We ran PET-MAD-S 1.6 (machine-learned potential) on calcium tin sulfide (Ca₂SnS₃) in No. 164 and found that its shear modulus (Hill average) is 36.75 GPa, its Young's modulus (Hill average) is 91.22 GPa, its elastic constant C11 is 101.4 GPa, its elastic constant C12 is 30.08 GPa, its elastic constant C13 is 41.19 GPa and its elastic constant C33 is 101.0 GPa.
When CaMg5As4 in P-3m1 is calculated with optB88-vdW, the shear modulus (Hill average) is 21.70 GPa, the Young's modulus (Hill average) is 57.20 GPa, the elastic constant C11 is 98.86 GPa, the elastic constant C12 is 46.29 GPa and the elastic constant C13 is 24.45 GPa.